DFT results

When neutral interstitial H in Ba$_{5}$Sr$_{4}$ (No. 139) (27-atom cell) is calculated with r²SCAN+SOC, the density of states within about 0.4 eV of the Fermi level is 1.363 states/eV per atom.
We ran DFT-r2SCAN on S on the F site in elpasolite Rb$_{2}$NaTiF$_{6}$ (1 in 24) (remark: doubtful: the cells may differ in a second way, such as a distortion that only some of them made, so their differences needn't come from the stated change) and found that its density of states within about 0.4 eV of the Fermi level is 0.250 states/eV per atom.